Calculated properties

Task: estimate the B2GP-PLYP-D3(BJ)//ωB97X-D3(BJ) result for gaseous CoBr(CO)3 (name: bromotricarbonylcobalt) (remark: a ground state's spin is unsure).
Answer: singlet energy relative to the triplet (without ZPE) -0.13 eV

Task: estimate the transition-state theory on rev-vdW-DF2//r2SCAN+rVV10 result for the reaction O-SiMe3* + SiCl4 → O-SiCl3* + SiMe3Cl (inhibitor's displacement; following O-H* + SiMe3(NMe2) → O-SiMe3* + HNMe2; the grafted Si is bonded to one O of the surface) on α-cristobalite SiO2(101) with 4.9 single silanols per nm² (1.63 nm² cell) (remark: not checked against measurements).
Answer: log10(k/s⁻¹) from the adsorbed state at 300 °C -14.3 and log10(k/s⁻¹) from the adsorbed state at 400 °C -10.6

Q: What does RPBE on rescaled r2SCAN geometries give for a free-standing [110] nanowire (d = 1.34 nm) of columbium (Im3̄m) (36 atoms per repeat, 300 K, current along the wire) (remark: not checked against measurements; functionals differ widely on its moments; the k-mesh may miscount a channel)?
A: The conductance in the ballistic limit (Fermi energy shifted by -0.2 eV) is 10.6 G₀, the conductance in the ballistic limit (Fermi energy shifted by -0.1 eV) is 11.2 G₀, the conductance in the ballistic limit (Fermi energy shifted by +0.1 eV) is 9.91 G₀ and the conductance in the ballistic limit (Fermi energy shifted by +0.2 eV) is 10.7 G₀.

Q: What does HISS + transition-state theory with r2SCAN prefactors give for oxygen vacancy in amorphous indium–gallium–zinc oxide (In:Ga:Zn atomic ratio 3:1:2) (168-atom sample no. 5) (remark: a learned potential made the glass; not checked against measurements; the highest saddle's energy is only estimated)?
A: The log10 of the defect diffusion coefficient in cm²/s at 100 °C, with the Fermi level at the CBM and trapping at charge 0 is -18.3, the log10 of the defect diffusion coefficient in cm²/s at 200 °C, with the Fermi level at the CBM and trapping at charge 0 is -14.7, the log10 of the defect diffusion coefficient in cm²/s at 300 °C, with the Fermi level at the CBM and trapping at charge 0 is -12.4 and the log10 of the defect diffusion coefficient in cm²/s at 400 °C, with the Fermi level at the CBM and trapping at charge 0 is -10.7.

Task: estimate the vdW-DF2 result for RuO₄ adsorbed on Ru(0001) precovered with 1 ML H in fcc hollows (coverage 0.99 per nm², reacted: RuO4H (with H from the surface, on Ru)) (remark: not checked against measurements; other products may be lower).
Answer: energy of reactive adsorption from the gas phase, negative for exothermic adsorption -1.91 eV

Q: What does ωB97M-V/C-PCM//B3LYP-D4 give for the aqueous oxidation of the Si-H bond of SiH-H on an edge of a ten-atom cage cut from silicon and capped with H, as on a (100) face (a cluster model of silicon) by peracetic acid (3 further explicit waters, etchant at 1 mol/L, multistep oxidation) (remark: this method missed its lab check)?
A: The ΔG of the reactant complex vs. separated reactants (25 °C) is 33.3 kJ/mol, the free energy ΔG of the reaction intermediate referenced to infinitely separated reactants (adduct, 25 °C) is 103.5 kJ/mol, the TS2 free energy relative to the sum of the isolated reactants (H-O forms as Si-H and O-O break with H transfer, T = 25 °C) is 149.0 kJ/mol and the relative free energy of the product complex (PC) at 25 °C, with the sum of the isolated reactants set to zero is -383.6 kJ/mol.

Q: What does optB88-vdW//rev-vdW-DF2 give for N(CH3)3 adsorbed on Al/Ni-terminated NiAl(110) (remark: the same calculation in rev-vdW-DF2 missed its lab check on binding energies)?
A: The adsorption Gibbs free energy ΔG_ads(T, p) at T = 200 °C and p = 10 Pa, harmonic approximation is 0.20 eV, the adsorption Gibbs free energy ΔG_ads(T, p) at T = 300 °C and p = 10 Pa, harmonic approximation is 0.45 eV and the adsorption Gibbs free energy ΔG_ads(T, p) at T = 400 °C and p = 10 Pa, harmonic approximation is 0.70 eV.

Q: What does RPBE on rescaled rev-vdW-DF2 geometries give for Hf in place of one Ir atom 0.8 Å below the Si-terminated IrSi(011) surface (axes b < a < c) (remark: the same calculation in rev-vdW-DF2 missed its lab check on pure metals; reference state: a whole plane shifted sideways, so it may depend on the slab's size)?
A: The energy of segregation from the corresponding site 3.5 Å deep to this site (negative if favorable) is 0.27 eV.